Computed values

When LaTa2NbN6 (Cm, no. 8) is calculated with r2SCAN meta-GGA, the E_form is -1.35 eV/atom.
We ran HSE06 hybrid DFT on CuMn2O3 (Cm, no. 8) and found that its computed smallest valence-to-conduction band separation at the same k-point is 2.23 eV, its theoretical density is 5.01 g/cm3 and its energy relative to competing phases is 69 meV/atom.
We ran r2SCAN meta-GGA on CaPtH6 (R-3m, no. 166) and found that its theoretical density is 5.38 g/cm3 and its energy of cohesion is 3.18 eV/atom.
When Mn3Ir4Ge (R-3m, no. 166) is calculated with r2SCAN meta-GGA, the maximum local magnetic moment is 3.70 μB, the volume magnetization μ0M is 0.00 T, the spin polarization ratio at the Fermi energy (absolute value) is 0.00 % and the energy advantage of parallel spin alignment over the best alternative arrangement is -182 meV per magnetic atom.